Simulation summary

Within r2SCAN+rVV10, C2H6ClCuSe in P2_1/c is found to have an rms displacement of Cu along the a axis at 298 K of 0.186 Å, a r.m.s. amplitude of vibration of copper parallel to the b axis at 298 K of 0.166 Å, a √⟨u_c²⟩ of Cu at 298 K of 0.164 Å, an rms displacement of C along the a axis at 298 K of 0.188 Å, a r.m.s. amplitude of vibration of carbon parallel to the b axis at 298 K of 0.187 Å and a √⟨u_c²⟩ of C at 298 K of 0.175 Å.

Within r2SCAN, HfMnSi in Pnma is found to have an rms displacement of Si along the a axis at 298 K of 0.064 Å, a r.m.s. amplitude of vibration of silicon parallel to the b axis at 298 K of 0.061 Å and a √⟨u_c²⟩ of Si at 298 K of 0.069 Å.

KPr(SO4)2 in P-1 was studied in r2SCAN, where its rms displacement of K along the a axis at 298 K equals 0.149 Å, its r.m.s. amplitude of vibration of potassium parallel to the b axis at 298 K equals 0.107 Å, its √⟨u_c²⟩ of K at 298 K equals 0.123 Å, its rms displacement of Pr along the a axis at 298 K equals 0.092 Å, its r.m.s. amplitude of vibration of praseodymium parallel to the b axis at 298 K equals 0.085 Å and its √⟨u_c²⟩ of Pr at 298 K equals 0.088 Å.

Within r2SCAN, rubidium arsenate in Pnma is found to have an rms displacement of O along the a axis at 298 K of 0.151 Å, a r.m.s. amplitude of vibration of oxygen parallel to the b axis at 298 K of 0.154 Å and a √⟨u_c²⟩ of O at 298 K of 0.162 Å.